Simulation summary

formula, symmetry, theory, remark, total energy with respect to the I-42m-ordered phase [meV atom⁻¹]
Zn2CrS4, P1, PET-OMat-S (machine-learned potential), not the ground state; doubtful: it includes the strain energy of another functional's geometry, 56.65